crystal	space group	case	method	remark	electron band mass [m0]	measured
CsRbPb2Br6	P4/mmm, No. 123	-	TASK	-	0.26	-
C4H6N2Te4	P-1, No. 2	at 1 gigapascals	rVV10	-	1.28	-
NaCaLuH6	P-6	-	optB86b-vdW	-	1.08	-
Zn3SnSi2O8	C2/m, No. 12	-	PBEsol+U	-	2.14	-
C2H8Cl2N4S2Zn	P-1, No. 2	-	HSE06+D3	doubtful	4.95	-
WO3	Pbcn	-	DFT-r2SCAN	doubtful	0.40	WO3 (P21/c): electron mass 0.9 m_e (298 K, approximate value)
GaAlN2	Cm, No. 8	-	LAK	-	0.27	-
palmierite-type strontium orthovanadate	-	(0001)-plane biaxial strain: +3%, cell clamped out of plane	DFT-PBEsol	-	2.01	-
CBr4	I-42m	at 1 GPa	DFT (LDA)	-	0.83	-
PF3 (phosphorus trifluoride)	Ama2, No. 40	(100) in-plane biaxial strain of +1.5%	r2SCAN+D4	-	1.90	-
AlInS3	R3m	-	DFT-r2SCAN	-	0.26	-
Y2ScGaN4	Pmmm, No. 47	-	EV93	-	0.22	-